We ran PBEsol on tetragonal LuOsSi$_3$ [#107] and found that its elastic tensor component C$_{33}$ is 243.4 GPa, its elastic tensor component C$_{44}$ is 53.96 GPa, its Poisson's ratio (Voigt–Reuss–Hill average) is 0.342, its aggregate compressional wave velocity V$_P$ is 4.781 km s⁻¹, its v$_t$ (polycrystal) is 2.341 km s⁻¹ and its Θ$_D$ (elastic) is 307.0 K. When tetragonal Ti$_3$Mo$_2$Rh [#123] is calculated with r²SCAN, the density of electronic states g(E) within roughly 0.2 eV on either side of the Fermi level is 0.936 states/eV per atom, the Drude plasma energy ħω_p averaged over directions is 5.578 eV, the intraband plasma energy for polarisation parallel to the basal plane is 6.187 eV, the c-axis Drude plasma frequency is 4.099 eV, the direction-averaged resistivity scaling figure of merit (ρ$_{0λ}$) is 7.482 10⁻¹⁶ Ω m² and the product of resistivity and electron mean free path in the ab plane is 6.023 10⁻¹⁶ Ω m².